{"formula": "tetragonal BaMgPt2In", "sg": "I-4m2", "case": "in the BaMgPt2Al lattice", "xc": "r2SCAN meta-GGA", "resistivity times mean free path, ρλ (along c) [10⁻¹⁶ Ω m²]": 17.20}
{"formula": "tetragonal Ca3Ag2Ga", "sg": "P4/mmm", "xc": "r2SCAN meta-GGA", "resistivity times mean free path, ρλ (along c) [10⁻¹⁶ Ω m²]": 20.50}
{"formula": "rhombohedral ScSnO2", "sg": "R-3m", "xc": "r2SCAN meta-GGA", "resistivity times mean free path, ρλ (along c) [10⁻¹⁶ Ω m²]": 586.1}
{"formula": "tetragonal MgSc2CAs", "sg": "P4/mmm", "xc": "r2SCAN meta-GGA", "resistivity times mean free path, ρλ (along c) [10⁻¹⁶ Ω m²]": 17.94}
{"formula": "YCu2Ge2", "sg": "I4/mmm", "xc": "r2SCAN meta-GGA", "resistivity times mean free path, ρλ (along c) [10⁻¹⁶ Ω m²]": 17.06}
{"formula": "LuPd2Ga2", "sg": "I4/mmm", "xc": "DFT (PBEsol)", "resistivity times mean free path, ρλ (along c) [10⁻¹⁶ Ω m²]": 12.13}
{"formula": "tetragonal Pd3Cu", "sg": "I4/mmm", "xc": "r2SCAN meta-GGA", "resistivity times mean free path, ρλ (along c) [10⁻¹⁶ Ω m²]": 9.573}
{"formula": "trigonal LaZn2Ge2", "sg": "P-3m1", "xc": "DFT (PBEsol)", "resistivity times mean free path, ρλ (along c) [10⁻¹⁶ Ω m²]": 12.70}
{"formula": "trigonal SrNi2As2", "sg": "P-3m1", "xc": "DFT (PBEsol)", "resistivity times mean free path, ρλ (along c) [10⁻¹⁶ Ω m²]": 19.48}
{"formula": "trigonal Zr2WN3", "sg": "P-3m1", "xc": "r2SCAN meta-GGA", "resistivity times mean free path, ρλ (along c) [10⁻¹⁶ Ω m²]": 8.537}
{"formula": "tetragonal CaCu2SiP", "sg": "I4mm", "xc": "r2SCAN meta-GGA", "resistivity times mean free path, ρλ (along c) [10⁻¹⁶ Ω m²]": 19.76}
{"formula": "tetragonal Ti3Pt2Ga", "sg": "P4/mmm", "xc": "r2SCAN meta-GGA", "resistivity times mean free path, ρλ (along c) [10⁻¹⁶ Ω m²]": 9.906}
{"formula": "tetragonal AgCuAl2", "sg": "I-4m2", "xc": "BEEF-vdW", "remark": "doubtful", "resistivity times mean free path, ρλ (along c) [10⁻¹⁶ Ω m²]": 9.077}
{"formula": "hexagonal YNiZn4", "sg": "P-6m2", "xc": "r2SCAN meta-GGA", "resistivity times mean free path, ρλ (along c) [10⁻¹⁶ Ω m²]": 9.979}
{"formula": "trigonal ordered Sr0.5Ca0.5CuGa", "sg": "P-3m1", "xc": "r2SCAN meta-GGA", "resistivity times mean free path, ρλ (along c) [10⁻¹⁶ Ω m²]": 22.20}
{"formula": "tetragonal MgRhNi2C", "sg": "P4/mmm", "xc": "r2SCAN meta-GGA", "resistivity times mean free path, ρλ (along c) [10⁻¹⁶ Ω m²]": 9.203}